Calculated properties

compound  symmetry  system  method  result  lab value
Ga4N3Sb  Pm  -  MS2  density of states within about 0.2 eV of the Fermi level 0.186 states/eV per atom  -
Al1 As1 In2 P2  P-3m1  -  r²SCAN+rVV10  density of states within about 0.2 eV of the Fermi level 0.404 states/eV per atom  -
SrRh2As2  I4/mmm  +1.2% uniaxial strain along [001]  AM05  density of states within about 0.2 eV of the Fermi level 0.585 states/eV per atom; energy relative to the unstrained cell 0.466 meV/atom; uniaxial stress, positive in tension 0.615 GPa  -
Mg2 Ni1 Sc2  I4/mmm  biaxial ε_∥ = -2%, (001) plane  PBEsol  density of states within about 0.2 eV of the Fermi level 0.610 states/eV per atom; mean in-plane stress, positive in tension -1.236 GPa  -
TaNb2Mn3  P4/mmm  -  r²SCAN  density of states within about 0.2 eV of the Fermi level 0.286 states/eV per atom  -
In1 Ru1 Sc2  P4/mmm  external pressure of 4.5 GPa  mBEEF  density of states within about 0.2 eV of the Fermi level 0.345 states/eV per atom; mean Fermi velocity 5.754 10⁵ m/s  -
Cu  Fm-3m  -  r²SCAN+D3(BJ)-ATM  density of states within about 0.2 eV of the Fermi level 0.283 states/eV per atom; mean Fermi velocity 11.45 10⁵ m/s; Drude plasma energy (mean over directions) 9.317 eV; resistivity times mean free path, ρλ (mean over directions) 6.524 10⁻¹⁶ Ω m²  plasma energy 9.04 eV (unscreened Drude value)
As3 Ga4 In1 N2  R3m  -  r²SCAN  density of states within about 0.2 eV of the Fermi level 0.077 states/eV per atom  -
Ga1 Ge1 V4  P4/mmm  -  v2-sregTM  density of states within about 0.2 eV of the Fermi level 0.759 states/eV per atom  -
Hf2 N1 Zn1  R-3m  -  HSE06  density of states within about 0.2 eV of the Fermi level 0.295 states/eV per atom; mean Fermi velocity 5.616 10⁵ m/s; shear modulus (Hill average) 96.28 GPa; Young's modulus (Hill average) 237.4 GPa; elastic constant C11 313.6 GPa; elastic constant C12 66.64 GPa  -
S1 Se2 Sn4 Te1  R3m  at the lattice parameters of Ge4SSe2Te  rSCAN  density of states within about 0.2 eV of the Fermi level 0.146 states/eV per atom  -
Hf1 Te6 Ti1 Zr1  P312  -  OFR2  density of states within about 0.2 eV of the Fermi level 0.352 states/eV per atom  -